Computed values

r2SCAN+rVV10 predicts that La₂CoC (space group Immm, orthorhombic) has a calculated band gap of 0.0 eV.
the study of adsorption in HSE06+D4 (starting from r2SCAN+rVV10's structures) gives a (1 3 0)-oriented Ba₂MgP₂ surface (space group Cmc2₁, orthorhombic) an adsorption energy of H by HSE06+D4 of 0.40 eV.
r²SCAN predicts that MgPd₃ (space group Imm2, orthorhombic) has a calculated band gap of 0.0 eV.
r²SCAN predicts that Ti₈N₅ (space group P4̄m2, tetragonal) has an energy of formation of -1.6 eV per atom.
r²SCAN gives Na2GeS3 (space group P21/c) an electronic permittivity by r2SCAN of 3.94.
r²SCAN predicts that a (1 0 1̄)-oriented La₄Sn₅Si₂ surface (space group P2/m, monoclinic) has a surface energy of 0.6 J/m².
the study of doping limits (r2SCAN+rVV10, against HSE06's band edges) gives HgZn₂Te₃ (space group Cc, monoclinic) a n-type doping limit below the conduction-band bottom of 0.31 eV and a p-type doping limit above the valence-band top of -0.45 eV.
r²SCAN predicts that a neutral O vacancy in Ti₄SnO₁₀ (space group P1̄, triclinic) has a change of the net moment by a vacancy of 0.00 μB.
DD-RSH-CAM with spin-orbit coupling predicts that MgZn2Se3 (space group Cc) has a calculated band gap of 3.4 eV.
r2SCAN0 predicts that Sr23Ca8AgO32 (space group P4/mmm) has a volume of 16 Å³ per atom.
r2SCAN+rVV10 predicts that wurtz-stannite Ag₂CdGeS₄ has a density of 4.86 g/cm³, an energy above competing phases of -9 meV/atom and a cohesive energy of 3.43 eV/atom. Measurements on Ag2CdGeS4 (Pmn21) find a density of 4.8334 g/cm³ (orthorhombic, Pmn2_1, X-ray density).
r²SCAN gives PtIn (space group P6₃/mmc, hexagonal) a volume of 20 Å³ per atom.